## C15H23AlSi (space group P-1)
r²SCAN+rVV10 results
Al 3p orbital occupancy per atom: 1.3
Si 3p orbital occupancy per atom: 1.9
centre of gravity of the occupied Si 3p states with respect to the top of the valence band: -4.49 eV
C 2p orbital occupancy per atom: 3.3
centre of gravity of the occupied C 2p states with respect to the top of the valence band: -4.38 eV
H 1s orbital occupancy per atom: 0.6

## YbO(OH) (ytterbium oxide hydroxide) (space group Pnma)
r²SCAN shifted to the HSE06 gap results
refractive index along the a axis at 589 nm: 1.70
refractive index along the b axis at 589 nm: 1.75
refractive index along the c axis at 589 nm: 1.72

## MgNiB4 (space group Pbam)
r2SCAN meta-GGA results
unscreened plasma energy of the conduction electrons: 3.04 eV
minimum unscreened plasma energy over polarizations: 2.60 eV
energy of the lowest plasmon mode: 21.07 eV
α_s (opaque sample): 55 %
visible light transmittance of a 10 nm film: 34 %
width of the hyperbolic region: 0.00 eV

## FeMoTe2 (space group P3m1)
r²SCAN+rVV10 results
magnetization M: 0.00 Bohr magnetons per atom

## Fe6O7F5 (space group Pm)
r²SCAN+U results
elastic constant C46: 3.0 GPa

## Ca6In5Al (space group Cmmm)
r2SCAN meta-GGA results
imaginary part of the interband dielectric function at 0.5 eV: 3.7
imaginary part of the interband dielectric function at 0.75 eV: 7.8
imaginary part of the interband dielectric function at 1 eV: 12
imaginary part of the interband dielectric function at 1.25 eV: 14
imaginary part of the interband dielectric function at 1.5 eV: 21
imaginary part of the interband dielectric function at 2 eV: 11

## Cu3CrS4 (space group P-43m)
r2SCAN meta-GGA results
d(log moment)/d(log volume): 0.47
bulk modulus −V(∂P/∂V): 45.3 GPa

## Nd6IrO12 (space group R-3)
r2SCAN meta-GGA results
total magnetic moment without the 4f contribution: 0.00 μB per formula unit